Relaxed structures from a DFT study of interstitial O near the interface of amorphous Al2O3 on amorphous InGaZn4O7

They can include metastable forms and reference structures, such as a clean host or a free molecule. Learned potentials proposed many of the starting structures, and made any amorphous part.

A periodic cell (Al104Ga22In22O311Zn88, charge +1, net moment 1 μB), relaxed in HSE06:
547
Lattice="11 11 0 -11 11 0 0 0 25.5228" pbc="T T T"
Al -7.363 12.331 0.049
Al 3.628 12.344 0.034
Zn 3.584 15.385 0.033
Zn 3.595 4.365 0.09
O -2.416 7.755 0.15
Zn 0.566 1.326 0.203
Zn 0.574 12.341 0.187
O -5.459 14.87 0.188
O 5.532 14.885 0.152
O -2.405 18.776 0.194
Al -0.297 4.589 0.333
Zn 2.261 6.957 0.341
Al -0.288 15.586 0.341
Zn -0.464 7.911 0.423
Zn -5.892 8.626 0.358
Zn 5.107 8.636 0.373
Zn 2.262 17.971 0.364
Zn -0.451 18.907 0.444
Ga -4.342 11.487 0.505
Ga 6.651 11.503 0.498
O -3.974 9.72 0.553
O 7.023 9.738 0.576
In -3.407 5.823 0.651
In -3.395 16.833 0.684
O -7.781 8.835 0.769
O 3.209 8.826 0.755
O 3.009 5.615 1.431
O -4.972 7.196 1.405
O 6.026 7.21 1.421
Zn -2.368 13.289 1.413
Zn 8.631 13.29 1.408
O 3.014 16.605 1.421
O -7.024 12.852 1.702
O 3.971 12.863 1.687
O -0.559 1.55 1.831
O -0.551 12.555 1.821
O -3.213 3.98 2.045
O -0.119 4.485 2.113
O 0.873 7.609 2.079
In -3.239 8.449 2.096
In 7.761 8.455 2.119
O -4.112 12.351 2.106
O 6.881 12.365 2.1
O -3.207 14.971 2.067
O -0.111 15.479 2.121
O 0.884 18.603 2.096
In -5.256 14.189 2.279
In 5.735 14.2 2.254
Zn -6.521 6.525 2.371
Zn 4.48 6.525 2.382
O -2.33 6.585 2.531
Zn 1.371 5.712 2.57
Zn -8.617 8.907 2.614
Zn 2.376 8.899 2.601
Zn 1.382 16.701 2.571
O -2.345 17.579 2.556
Zn -0.275 10.898 2.79
Zn 10.734 10.895 2.813
O -1.453 9.359 2.934
O -9.307 10.686 3.037
O 1.691 10.684 3.032
Ga 3.067 11.963 3.042
O -1.451 20.356 2.955
Ga -7.934 11.961 3.057
Zn 0.343 2.799 3.154
Zn 0.343 13.794 3.158
O -6.117 15.874 3.309
O 4.889 15.876 3.297
Zn -0.499 7.699 3.532
Zn -0.492 18.697 3.545
In -2.055 4.827 3.629
O -7.191 7.911 3.615
O 3.8 7.916 3.615
O -4.031 9.578 3.621
O 6.964 9.582 3.636
In -2.054 15.82 3.647
O 2.188 2.453 3.793
O -6.587 11.012 3.847
O 4.411 11.015 3.835
O 2.19 13.447 3.79
Zn -4.681 11.64 3.858
Zn 6.318 11.644 3.85
O 1.963 5.47 4.441
Zn -5.7 8.943 4.436
Zn 5.292 8.942 4.439
O -5.436 13.54 4.363
O 5.552 13.543 4.351
O 1.972 16.462 4.444
In 3.44 3.867 4.632
Ga -2.353 10.005 4.582
Ga 8.646 10.003 4.597
In 3.454 14.859 4.617
O -0.785 3.401 4.68
O -0.783 14.394 4.688
Zn -5.237 5.72 4.829
O -0.723 11.159 4.775
O 10.277 11.155 4.792
Zn -5.24 16.716 4.841
O 0.931 8.383 4.857
O 0.93 19.375 4.868
O -1.032 6.308 5.009
O -1.029 17.302 5.02
Zn 2.616 7.317 5.077
Zn 2.618 18.315 5.073
Zn -9.993 10.314 5.235
Zn 1.025 10.33 5.172
O -3.413 5.02 5.272
O -3.415 16.02 5.287
O -3.321 11.413 5.357
O 7.673 11.417 5.356
O -4.648 7.37 5.553
O 6.344 7.369 5.564
In 0.388 4.838 5.731
Zn -6.734 11.468 5.731
Zn 4.26 11.476 5.719
In 0.396 15.831 5.732
O -2.068 8.624 5.765
O -2.074 19.62 5.779
Ga -2.873 6.863 5.899
Zn -1.584 12.538 5.936
Zn 9.419 12.544 5.93
Ga -2.88 17.86 5.907
O 4.639 4.638 6.085
O 4.642 15.641 6.074
O -5.904 9.74 6.197
O 5.075 9.742 6.196
O -8.587 11.232 6.212
O 2.406 11.228 6.2
In -4.553 14.22 6.187
In 6.448 14.224 6.171
In -0.253 7.944 6.585
In -0.257 18.928 6.595
O 1.802 3.595 6.674
O 1.799 14.583 6.679
O 3.241 18.736 6.847
O 3.24 7.729 6.853
Zn -4.362 10.804 6.915
Zn 6.625 10.801 6.905
Zn 1.516 1.671 7.03
O -5.624 12.457 7.024
O 5.372 12.459 7.015
Zn 1.509 12.662 7.028
O -2.816 13.453 7.149
O 8.186 13.461 7.132
Zn -5.679 8.127 7.222
Zn 5.319 8.134 7.234
O 0.556 6.168 7.416
Zn 2.766 9.592 7.434
O 0.561 17.157 7.423
O 0.738 9.467 7.498
Zn -8.229 9.592 7.454
O 0.733 20.479 7.47
O -0.301 1.476 7.594
O -0.306 12.472 7.599
O -2.269 6.912 7.722
O -2.272 17.903 7.729
Zn 4.676 5.12 7.973
Zn 4.675 16.108 7.963
Zn 2.315 6.8 8.245
O -4.752 15.047 8.191
O 6.25 15.041 8.182
Zn 2.329 17.789 8.234
O 6.755 9.644 8.445
Zn -1.304 2.865 8.537
Ga 1.964 3.845 8.527
O -5.418 6.753 8.525
O 5.587 6.761 8.545
O -4.229 9.655 8.458
Ga 1.956 14.835 8.53
Zn 0.021 10.831 8.642
Zn -6.772 12.194 8.573
Zn 4.229 12.187 8.567
Zn -1.309 13.858 8.555
Zn 0.029 21.834 8.639
Zn -3.702 5.633 8.822
Zn -4.015 13.369 8.807
Zn 6.988 13.36 8.781
Zn -3.702 16.632 8.834
Zn -0.76 5.731 8.948
O -7.167 10.31 8.93
O 3.837 10.301 8.915
O -8.451 13.129 8.892
O 2.554 13.123 8.899
Zn -0.758 16.719 8.953
O 3.107 5.133 9.119
In -2.663 8.517 9.134
In 8.319 8.51 9.129
O 3.109 16.119 9.112
O -2.216 4.471 9.329
O -2.221 15.474 9.349
O 0.392 4.022 9.424
O 0.389 15.008 9.436
O -1.506 10.139 9.717
O 9.495 10.122 9.691
O 2.336 7.74 9.875
O -5.337 12.428 9.934
O 5.677 12.408 9.921
O 2.364 18.738 9.858
Zn 5.689 10.238 10.083
Zn -5.307 10.255 10.082
O 8.551 13.039 10.066
O -2.448 13.052 10.089
O -9.837 10.965 10.248
O 1.168 10.972 10.249
O -0.568 7.136 10.269
O -0.552 18.123 10.265
O -3.483 7.093 10.39
Zn -5.49 7.285 10.382
Zn 5.515 7.282 10.406
O -3.476 18.098 10.414
In -8.157 9.616 10.693
In 2.837 9.618 10.667
Ga -2.444 11.386 10.846
Ga 8.548 11.366 10.809
In -8.868 12.691 10.968
In 2.133 12.701 10.973
Ga -2.586 3.679 11.084
Ga 1.062 7.28 11.08
Ga -2.596 14.692 11.109
Ga 1.089 18.259 11.054
Zn 3.446 5.112 11.23
O -6.24 8.849 11.242
Zn 3.456 16.11 11.213
O 4.739 8.844 11.255
O 6.599 14.904 11.34
Zn 0.393 4.401 11.383
Zn -0.21 10.006 11.395
O -3.866 10.449 11.388
O 7.159 10.384 11.365
Ga -5.622 13.489 11.395
Ga 5.399 13.491 11.364
O -4.415 14.906 11.364
Zn 0.386 15.405 11.399
Zn -0.223 20.971 11.387
O -7.327 14.19 11.493
O 3.696 14.186 11.502
Zn -2.052 6.943 11.708
Zn -2.026 17.954 11.717
O -1.418 4.934 11.829
O -7.545 11.318 11.831
O 3.461 11.315 11.809
O -6.071 6.144 11.932
O -1.421 15.944 11.857
O 4.916 6.149 11.959
O 1.182 19.808 12.032
O 1.681 5.784 12.063
O 1.169 8.825 12.074
O 1.7 16.769 12.052
O 0.709 2.65 12.15
O -1.208 11.442 12.192
O 9.768 11.41 12.165
O 0.724 13.658 12.17
O -1.699 8.659 12.607
O -1.621 19.638 12.657
Zn -4.556 5.294 12.765
Zn -4.546 16.311 12.783
O -2.549 2.639 12.872
O -2.563 13.648 12.89
Zn -6.283 7.847 12.968
Zn 4.71 7.839 12.99
Zn -3.339 9.594 13.02
Zn 7.729 9.586 13.024
Ga -0.832 1.959 13.105
O 5.629 12.649 13.105
O -5.41 12.663 13.143
Ga -0.833 13.005 13.133
Al -6.911 11.547 13.428
Al 4.138 11.575 13.381
O -3.031 6.226 13.601
O -3.032 17.246 13.636
Zn -0.14 8.583 13.673
Zn 0.005 19.549 13.672
Zn -1.375 5.256 13.776
Zn -1.357 16.315 13.812
O 2.949 7.573 13.911
O 3.006 18.536 13.879
Al 1.937 6.09 14.023
Al 2.011 17.074 14.028
Zn 1.532 2.693 14.125
O -4.693 8.312 14.134
O 6.289 8.319 14.135
Ga -3.916 13.445 14.107
Ga 7.111 13.422 14.1
Zn 1.562 13.701 14.14
Zn -6.717 14.257 14.11
Zn 4.302 14.267 14.063
O 2.704 4.455 14.229
O 0.157 6.693 14.195
O 2.725 15.435 14.238
O -6.794 9.998 14.347
O 4.19 10.026 14.315
O -7.852 12.668 14.299
O 3.179 12.666 14.265
O -4.833 15.092 14.347
O 6.181 15.064 14.336
O 0.235 17.661 14.253
O 0.147 1.245 14.431
O -0.476 3.731 14.381
O -0.472 14.771 14.388
O 0.129 12.326 14.489
O -3.848 10.649 14.614
O 7.163 10.636 14.597
Al 2.691 9.107 14.674
O 1.07 9.697 14.761
O 1.216 20.606 14.805
Al -8.162 8.924 14.937
Al -3.445 7.298 14.961
Al -3.469 18.311 15.003
Al 5.771 9.73 15.275
Al -5.244 9.75 15.274
Al -10.674 10.957 15.519
Al 0.267 11.049 15.588
O 7.775 12.869 15.748
O -1.934 7.813 15.782
O -3.247 12.911 15.764
O 9.675 10.376 15.939
O -1.974 18.761 15.873
O 1.713 5.991 15.953
Al 0.078 6.711 16.018
O -1.367 10.435 15.977
Al -2.951 11.204 15.986
Al 8.099 11.158 15.964
O 4.367 16.68 16.015
O 1.863 17.024 16.004
Al -0.293 3.753 16.101
Al 2.85 4.476 16.117
O 4.293 5.644 16.085
O 4.583 14.222 16.148
Al -0.236 14.748 16.102
Al 2.97 15.428 16.147
Al 5.897 15.749 16.061
Al -5.111 15.754 16.072
Al 0.22 17.7 16.074
O -6.392 14.231 16.157
O -4.301 17.4 16.234
O 1.449 3.238 16.252
O -4.133 6.345 16.257
O 1.499 14.246 16.261
O 2.823 8.764 16.523
O -0.971 5.391 16.557
O 3.951 8.094 16.587
O -7.822 8.435 16.585
O -5.702 11.149 16.583
O 5.298 11.105 16.582
O -0.839 16.398 16.616
O -4.592 8.909 16.714
O 6.516 8.93 16.721
O -3.634 4.109 16.996
Al -1.344 8.962 16.954
O -10.084 11.445 17.019
O -3.574 15.189 16.989
Al -1.292 19.93 16.97
O 0.238 8.145 17.114
O 0.864 11.533 17.087
Al -6.17 12.785 17.123
Al 4.829 12.76 17.099
O 0.327 19.19 17.072
O -1.17 2.821 17.245
O -1.162 13.865 17.246
Al 3.495 17.487 17.394
Al 1.587 1.921 17.46
Al -2.518 5.362 17.518
Al 1.617 12.985 17.533
Al -3.053 13.543 17.525
Al 7.936 13.476 17.53
Al 3.666 6.287 17.624
Al -2.366 16.332 17.582
O -3.312 11.087 17.74
O 7.744 11.087 17.732
Al 6.477 7.432 17.805
Al -4.587 7.465 17.81
Al 1.921 19.666 17.831
O 3.03 4.638 17.94
O -7.738 12.543 17.945
O 3.284 12.518 17.934
O 3.074 15.722 17.929
Al -4.935 10.259 17.997
Al 6.118 10.25 18.001
Al 1.586 8.573 18.23
O 6.142 13.308 18.205
O -4.849 13.372 18.213
O -5.985 6.564 18.43
O 5.157 6.424 18.546
O -3.225 6.607 18.581
O 2.517 7.167 18.638
O -1.622 9.457 18.638
O -3.153 17.582 18.562
O 2.418 18.203 18.62
O -1.544 20.429 18.666
O 2.266 10.05 18.849
O 1.061 2.83 18.882
O -8.775 10.039 18.855
O 1.098 13.931 18.924
O 5.944 8.782 19.049
Al -0.831 3.06 19.099
O -1.818 4.584 19.073
O -5.037 8.83 19.079
O -2.238 12.937 19.108
O 8.766 12.912 19.136
Al -0.784 14.056 19.108
O -1.759 15.578 19.123
Al -2.107 11.178 19.231
O 5.115 11.12 19.348
Al 8.945 11.147 19.251
O -5.917 11.154 19.341
Al -7.675 11.349 19.262
Al 3.361 11.351 19.261
Al 2.448 3.933 19.402
Al 2.517 15.179 19.48
Al 5.739 14.092 19.714
Al -5.239 14.086 19.754
O 0.675 8.538 19.871
O -4.54 4.686 20.039
Al -1.061 8.539 20.016
O 1.296 5.177 20.074
Al -2.797 5.622 20.14
Al -5.8 5.928 20.068
O -7.06 14.096 20.11
O 3.943 14.1 20.096
O -4.449 15.642 20.137
O 1.155 16.287 20.072
O 0.731 19.416 20.145
Al -0.995 19.516 20.065
Al 5.341 5.901 20.215
O -0.352 11.301 20.243
Al -2.742 16.607 20.179
O 10.67 11.246 20.259
Al 2.037 17.956 20.33
Al 2.318 6.738 20.374
O -1.63 6.999 20.446
Al -9.815 10.144 20.429
Al 1.15 10.234 20.395
O -1.644 18.004 20.485
Al -5.962 8.636 20.575
Al 5.074 8.635 20.583
O -3.259 10.816 20.56
O 7.754 10.787 20.555
O 3.584 16.573 20.634
O 3.725 5.597 20.76
O -8.564 11.44 20.797
O 2.441 11.47 20.778
O -0.412 3.028 20.93
Al -4.909 11.348 20.891
Al 6.118 11.353 20.897
O -7.687 8.33 20.977
O 3.347 8.275 20.968
O -0.456 14.039 20.95
O 5.904 13.077 21.148
O -5.135 7.154 21.179
O 5.941 7.195 21.246
O -5.121 13.067 21.179
Al 0.594 15.362 21.428
Al 0.651 4.324 21.453
O -1.465 9.198 21.613
Al -0.241 1.421 21.668
O -5.709 9.978 21.666
O 5.293 9.982 21.664
Al -0.262 12.447 21.675
O -1.476 20.187 21.652
Al 4.249 13.636 21.843
Al -6.781 13.644 21.88
O -2.59 5.543 22.003
O 2.208 14.743 22.044
O -2.584 16.552 22.046
O 2.268 3.712 22.093
O 1.86 6.605 22.123
O 1.849 17.63 22.136
Al -1.951 7.29 22.168
Al -2.588 10.488 22.218
Al 8.423 10.492 22.225
Al -1.95 18.303 22.209
O 0.961 10.049 22.29
O -10.051 10.085 22.358
O -1.767 12.128 22.52
O 9.239 12.139 22.505
Al 3.301 16.331 22.503
Al 3.356 5.316 22.591
Al -8.65 11.318 22.592
Al 2.355 11.321 22.566
Al -8.009 8.057 22.746
Al 2.997 8.062 22.747
O -7.046 12.143 22.788
O 3.966 12.142 22.762
O 4.726 15.079 22.813
O 1.067 1.617 22.946
O 1.065 12.599 22.936
O -6.246 15.07 22.858
O -0.174 4.8 22.955
O -3.347 7.931 22.983
O -4.159 11.318 22.988
O 6.843 11.331 22.965
O -0.183 15.805 22.972
Al -5.007 7.212 23.07
Al 6.01 7.235 23.137
O 7.674 7.926 23.064
O -6.77 6.821 23.153
O 4.241 6.841 23.202
O -0.536 7.488 23.231
Al -2.024 4.582 23.33
Al -0.366 9.301 23.342
O -0.536 18.498 23.277
Al -5.929 10.553 23.391
Al 5.072 10.565 23.386
O -3.414 14.381 23.416
O 7.573 14.386 23.386
Al -2.012 15.582 23.36
Al -0.367 20.311 23.379
O -7.736 9.837 23.481
O 3.254 9.842 23.467
Al -3.097 12.655 23.549
Al 7.906 12.666 23.535
Al 0.835 6.349 23.644
Al 0.842 17.355 23.657
Al 1.668 3.25 23.807
Al 1.655 14.269 23.771
O -2.017 9.935 23.867
O 8.985 9.97 23.894
Al -4.919 15.209 24.038
Al 6.057 15.218 23.991
O 2.303 5.089 24.11
O -5.226 8.856 24.076
O 5.773 8.885 24.093
O 2.298 16.087 24.081
O -4.437 5.876 24.196
O 1.944 7.859 24.194
O -4.443 16.876 24.246
O 1.957 18.861 24.216
Al -3.281 8.881 24.535
Al 7.74 8.906 24.578
O -7.962 13.73 24.787
O 3.023 13.729 24.755
O 0.315 9.536 25.042
Al -8.863 9.564 25.002
Al 2.132 9.566 24.994
O 0.411 3.16 25.114
O -1.902 4.743 25.106
O -5.94 11.393 25.086
O 5.056 11.41 25.073
O 0.406 14.164 25.095
O -1.9 15.748 25.136
O 0.318 20.535 25.081
O -2.975 12.462 25.268
O 8.015 12.477 25.257
O 0.356 6.155 25.406
O 0.37 17.151 25.423
O -8.812 11.314 25.493
O 2.188 11.311 25.5
